Calculated properties

orthorhombic Ti4SnN2O (space group Amm2) / r2SCAN / volume 12.0 Å³/atom
orthorhombic Ba8Cu5AuZn2 (space group Fmm2) / PET-OMAD-S (machine-learned potential) (remark: doubtful: it relaxed to a cell whose proportions differ from the given one's by over 8%) / volume 31.0 Å³/atom